Task: estimate the LDA result for a (0001) film of HfSi2 (about 11 Å thick).
Answer: DOS within ~0.2 eV of E_F 0.369 states/eV per atom

Task: estimate the PET-OMat-S (machine-learned potential) result for orthorhombic Co2Ni2PdSi10 [Imm2].
Answer: enthalpy of formation -0.38 eV per atom